Computed values

PbCdF6 (R-3, rhombohedral) | DFT (r2SCAN) | nearest neighbours (Pb–F) 2.08 Å | nearest neighbours (Cd–F) 2.22 Å
Na9GdGe4S12 (C2, monoclinic) | DFT (r2SCAN) | nearest neighbours (Ge–S) 2.19 Å | nearest neighbours (Na–S) 2.78 Å | nearest neighbours (Gd–S) 2.79 Å
C19H14FN3O3 (P-1, triclinic) | r2SCAN+rVV10 | nearest neighbours (H–N) 1.02 Å | nearest neighbours (C–H) 1.08 Å | nearest neighbours (C–N) 1.16 Å | nearest neighbours (O–N) 1.25 Å | nearest neighbours (C–C) 1.35 Å | nearest neighbours (C–O) 1.35 Å
PdIn5S8 (F-43m) | DFT (r2SCAN) | nearest neighbours (Pd–S) 2.41 Å | nearest neighbours (In–S) 2.51 Å
Sr2Rh4InSn3 (P-4m2, tetragonal) | DFT (r2SCAN) | nearest neighbours (Rh–Sn) 2.63 Å | nearest neighbours (Rh–In) 2.68 Å | nearest neighbours (Sr–Sn) 3.45 Å
Ca8Pt2Zn (Cm, monoclinic) | DFT (r2SCAN) | nearest neighbours (Ca–Pt) 2.94 Å | nearest neighbours (Ca–Zn) 3.19 Å
RaTiF6 (R-3m) | DFT (r2SCAN) | nearest neighbours (Ti–F) 1.87 Å | nearest neighbours (Ra–F) 2.86 Å
Sn2GeI6 (P-31m, trigonal) | r2SCAN+rVV10 | nearest neighbours (Ge–I) 3.03 Å | nearest neighbours (Sn–I) 3.17 Å
Y12InGa7 (I4/mcm) | DFT (r2SCAN) | nearest neighbours (Ga–Ga) 2.83 Å | nearest neighbours (Y–Ga) 2.93 Å | nearest neighbours (Y–In) 3.28 Å
LaBiF6 (Amm2, orthorhombic) | DFT (r2SCAN) | nearest neighbours (Bi–F) 2.22 Å | nearest neighbours (La–F) 2.41 Å
Tl3HoEr2Te6 (C2/m, monoclinic) | r2SCAN+rVV10 | nearest neighbours (Er–Te) 3.06 Å | nearest neighbours (Ho–Te) 3.06 Å | nearest neighbours (Tl–Te) 3.42 Å
LaMg6In6 (Immm, orthorhombic) | DFT (r2SCAN) | nearest neighbours (In–In) 2.94 Å | nearest neighbours (Mg–In) 2.96 Å | nearest neighbours (La–In) 3.42 Å
CsAg3Se2 (P-3m1, trigonal) | r2SCAN+rVV10 | nearest neighbours (Ag–Se) 2.50 Å | nearest neighbours (Cs–Se) 3.66 Å
Ra2NiF6 (I4/mmm) | r2SCAN+U | nearest neighbours (Ni–F) 1.94 Å | nearest neighbours (Ra–F) 2.68 Å
NpO2(CO3) (Imm2, orthorhombic) | r2SCAN+rVV10 | nearest neighbours (C–O) 1.27 Å | nearest neighbours (Np–O) 1.74 Å
PdCuAuAl (F-43m) | DFT (r2SCAN) | nearest neighbours (Cu–Au) 2.65 Å | nearest neighbours (Pd–Al) 2.65 Å | nearest neighbours (Pd–Cu) 2.65 Å
LaFe2Al2B (P4/mmm, tetragonal) | DFT (r2SCAN) | nearest neighbours (Fe–B) 2.03 Å | nearest neighbours (Fe–Al) 2.49 Å | nearest neighbours (La–B) 2.89 Å
Sc4CP2 (Pbam, orthorhombic) | DFT (r2SCAN) | nearest neighbours (Sc–C) 2.21 Å | nearest neighbours (Sc–P) 2.64 Å
calcium silicon nitride (Cmce, orthorhombic) | DFT (r2SCAN) | nearest neighbours (Si–N) 1.71 Å | nearest neighbours (Ca–N) 2.34 Å
LaMg3Rh4 (P4/mmm, tetragonal) | DFT (r2SCAN) | nearest neighbours (Mg–Rh) 2.73 Å | nearest neighbours (La–Rh) 2.85 Å
Ti3Ru4Ge (Pmmm) | DFT (r2SCAN) | nearest neighbours (Ti–Ru) 2.61 Å | nearest neighbours (Ru–Ge) 2.63 Å
C7H7ClN2 (P-1) | r2SCAN+rVV10 | nearest neighbours (H–N) 1.03 Å | nearest neighbours (C–H) 1.08 Å | nearest neighbours (C–N) 1.16 Å | nearest neighbours (C–C) 1.38 Å | nearest neighbours (H–Cl) 2.07 Å
CrCuGa2 (P4/mmm, tetragonal) | DFT (r2SCAN) | nearest neighbours (Cr–Ga) 2.67 Å | nearest neighbours (Cu–Ga) 2.67 Å
YMg3Au2 (Pmc2_1, orthorhombic) | DFT (r2SCAN) | nearest neighbours (Mg–Au) 2.68 Å | nearest neighbours (Y–Au) 2.97 Å
Ti3Mo2Ni (P4/mmm, tetragonal) | DFT (r2SCAN) | nearest neighbours (Ti–Ni) 2.66 Å | nearest neighbours (Ti–Mo) 2.68 Å
RuPd2In3 (P4/mmm, tetragonal) | DFT (r2SCAN) | nearest neighbours (Ru–In) 2.77 Å | nearest neighbours (Pd–In) 2.83 Å
LaSc2Al (P4/mmm) | DFT (r2SCAN) | nearest neighbours (Sc–Al) 2.95 Å | nearest neighbours (La–La) 3.38 Å
C24H18N6O2 (P-1) | r2SCAN+rVV10 | nearest neighbours (H–N) 1.02 Å | nearest neighbours (C–H) 1.08 Å | nearest neighbours (C–O) 1.23 Å | nearest neighbours (N–N) 1.26 Å | nearest neighbours (C–N) 1.33 Å | nearest neighbours (C–C) 1.38 Å
Sr3Pt3Al (Cmcm) | DFT (r2SCAN) | nearest neighbours (Pt–Al) 2.55 Å | nearest neighbours (Pt–Pt) 2.78 Å | nearest neighbours (Sr–Pt) 3.02 Å
MnNi3Pt4 (Pmma, orthorhombic) | DFT (r2SCAN) | nearest neighbours (Ni–Pt) 2.61 Å | nearest neighbours (Mn–Pt) 2.66 Å
CsK2OI (P4/mmm, tetragonal) | r2SCAN+rVV10 | nearest neighbours (K–O) 2.68 Å | nearest neighbours (Cs–O) 2.87 Å | nearest neighbours (Cs–I) 3.78 Å
zinc manganite (I4_1/a, tetragonal) | r2SCAN+U | nearest neighbours (Mn–O) 1.91 Å | nearest neighbours (Zn–O) 1.98 Å